* TaTiN2 (P-6): PBE calculated band gap 0.00 eV
* HfS4Sn (P2_1/m): WC (remark: doubtful: the gap is so narrow that the bands may be crossed or inverted) calculated band gap 0.13 eV